Calculated properties

crystal	system	functional	remark	result
N vacancy near the interface of SiO2 deposited on the polar faces of GaN	depth 5.9 Å in GaN, interface 2 = N-polar (000-1) GaN meeting SiO2, 4 Ga nearest neighbours	TASK	one site in one model; one charge is only metastable; the same calculation in HSE06 missed its lab check	thermodynamic charge-state transition energy (+2/+1) from the valence band top of GaN -0.11 eV
interstitial hydrogen close to the interface between Al2O3 and GaN(0001)	in the GaN layer, 1.3 Å from its Ga-polar (0001) boundary with Al2O3 (interface 1), +1 state bonded to 1 N, -1 state to 1 Ga	HISS	one site in one model; a metastable level in HSE06; the H stays a proton, with its electrons on the stack's own atoms; the same calculation in HSE06 missed its lab check	thermodynamic charge-state transition energy (+1/0) from the valence band top of GaN 3.58 eV